Calculated properties

formula; symmetry; case; method; remark; result
triclinic C2H7ClN4O4S; P-1; -; DFT (LDA); doubtful: it includes the strain energy of another functional's geometry; E_form -0.51 eV/atom
tetragonal Nb4P5; I4/m; +1% biaxial strain in the (001) plane; GAM; -; atomic volume 16.2 Å³ per atom
triclinic Li2InGaSSe3; P1; -; DFT-PBEsol; -; hole effective mass (harmonic mean over directions) 0.484 mₑ
cubic Ir3GaC; Pm-3m; -; hybrid DFT (HSE06); -; "density of states within about 0.2 eV of the Fermi energy 0.436 states/eV per atom; Voigt–Reuss–Hill shear modulus 43.60 GPa; aggregate Young's modulus Y (VRH) 124.6 GPa; second-order elastic constant C11 374.3 GPa; second-order elastic constant C12 249.5 GPa; second-order elastic constant C44 34.20 GPa"
cubic Co3PtAl4; Im-3m; -; WC; -; theoretical band-gap energy 0.00 eV
monoclinic Cs2Hg2Br2I3Cl; Pm; -; DFT (LDA); -; electron effective mass 0.38 mₑ
monoclinic Y2In4O9; Cm; +2% biaxial strain in the (001) plane; DFT-PBEsol; -; atomic volume 13.0 Å³ per atom
orthorhombic Tl2Ni3Se4; Fmmm; +3.6% shear strain between [010] and [100]; optB88-vdW; -; "E_strain 1.365 meV atom⁻¹; shearing stress 0.486 GPa"